DFT-PBEsol run on zinc-blende GaSb (F-43m), interstitial Cu, charge +1 (remark: the host's gap nearly or wholly closes in this functional) finished: smallest eigenvalue of the on-site force-constant matrix of Cu = 0.8 eV/Å², middle eigenvalue of the on-site force-constant matrix of Cu = 4.4 eV/Å², Cu self-force constant along the stiffest principal axis = 4.4 eV/Å²